Computed values

compound & symmetry & system & functional & remark & result & measured \\
\hline
rock-salt cadmium telluride & - & - & DFT-LDA & - & elastic constant C44 17.59 GPa; Poisson's ratio (Hill average) 0.321; longitudinal speed of sound in a polycrystal 3.661 km/s; transverse speed of sound in a polycrystal 1.879 km/s; elastic Debye temperature 210.6 K & CdTe (sphalerite, F-43m): Debye temperature = 163 K (0 K); CdTe (zincblende, F-43m): Poisson's ratio = 0.41, longitudinal speed of sound = 3.4 km/s (300 K), transverse speed of sound = 1.7 km/s (300 K) \\
monoclinic Pt4B3 & #15 & - & PET-OMat-S (machine-learned potential) & - & formation energy -0.09 eV/atom & - \\
orthorhombic MgHgF4 & #65 & - & GLLB-SC & doubtful & hole mass (harmonic mean over directions) 1.421 m_e & - \\
tetragonal MgMnTe2 & #115 & - & r2SCAN meta-GGA & not the ground state; doubtful: it includes the strain energy of another functional's geometry & formation energy -0.81 eV/atom & - \\
orthorhombic InGaSTe & #69 & - & DFT (PBEsol) & doubtful: the k-mesh, or the interpolation on it, may be too coarse & volume 25.3 Å³/atom & - \\
rhombohedral Ga3Al2P3As2 & #160 & - & GFN1-xTB (tight binding) & without LO-TO splitting & highest zone-center phonon frequency 418 cm-1 & - \\
rhombohedral Sn3Ge3N8 & #146 & - & HSE06@PBE & - & theoretical band gap 1.84 eV & - \\
trigonal divanadium carbide & #164 & constrained to the Ta2C lattice & DFT (PBE) & - & mean distance to the nearest neighbour 2.083 Å; mean distance from the V site to its 3 nearest neighbours 2.083 Å & - \\
monoclinic TaVMoO8 & #8 & 2.5 GPa & r2SCAN meta-GGA & - & lattice constant a 19.86 Å; lattice constant b 3.727 Å; lattice constant c 3.906 Å; density 5.237 g/cm³; mean distance to the nearest neighbour 1.787 Å; shortest distance from O to its first shell of neighbours 1.608 Å & - \\
monoclinic zirconium tetrachloride & #13 & under uniaxial strain of -1% in the [100] direction & optB88-vdW & - & mean electron effective mass 2.59 m_e & - \\
Al4GeO8 & C2/m & - & SevenNet-l3i5+D3(BJ) (machine-learned potential) & - & bulk modulus 173 GPa & - \\
tetragonal lithium nickel oxide & #141 & - & DFT (PBE) & - & volume 8.6 Å³/atom & - \\
rhombohedral In2AlGaO6 & #146 & - & HSE06@PBE & - & theoretical band gap 3.47 eV & - \\
tetragonal CdZrO2Br2 & #99 & - & PBE+D3(BJ) & - & mean electron effective mass 0.41 m_e & - \\
rhombohedral InGaPAs & #160 & - & DFT (PBEsol) & without LO-TO splitting & highest zone-center phonon frequency 315 cm-1 & - \\
Cs2SnCdI6 & P4/m & +1.5% biaxial strain in the (100) plane, other dimensions held & DFT (PBEsol) & doubtful & mean electron effective mass 0.36 m_e & - \\
tetragonal Sr3HfTiO7 & #107 & - & SevenNet-l3i5+D3(BJ) (machine-learned potential) & - & volume 13.9 Å³/atom & - \\
Zn4GeSi3As8 & P-4 & - & HSE06@PBE & - & theoretical band gap 1.49 eV & - \\
tetragonal HfZr3O8 & #115 & under uniaxial strain of +2.4% in the [001] direction & HSE06@PBE & - & theoretical band gap 6.21 eV & - \\
cubic PbCaFeTaO6 & #216 & - & LAK & - & net magnetic moment 0.21 μB/atom & - \\
monoclinic ScSbSeTe2 & #8 & - & HSE06 hybrid DFT & doubtful: the step to a band edge, which was taken from another method's bands, may not hold here & theoretical band gap 0.54 eV & - \\
rhombohedral HgPb & #166 & constrained to the HgIn lattice & DFT-LDA & - & density of states within about 0.2 eV of the Fermi level 0.362 states/eV per atom; mean Fermi velocity 15.48 10⁵ m/s & - \\
tetragonal Al2TaNbO8 & #82 & - & DFT (PBE) & - & density 6.404 g/cm³; mean distance to the nearest neighbour 1.833 Å; lattice constant a 4.796 Å; lattice constant c 10.28 Å; mean distance from the Al site to its 8 nearest neighbours 2.230 Å & - \\
Na3BN2 & P21/c & -0.8% biaxial strain in the (100) plane & revTPSS & - & theoretical smallest direct gap 1.994 eV & - \\